{"compound": "(100) ZrOSe surface", "space_group": "P4/nmm", "system": "slab thickness = 3.6 Å", "method": "HSE06@PBE", "E_vac − E_VBM [eV]": 6.1}